Calculated properties

Crystal	Space group	Case	Theory	Result
strontium dialuminate	C2/c	(31-1) face	DFT (r2SCAN)	surface energy per unit area 1.34 J m⁻²
AuRb2I4	Pbam	-	hybrid DFT (HSE06)	computed smallest direct band-gap energy E_g,dir 0.75 eV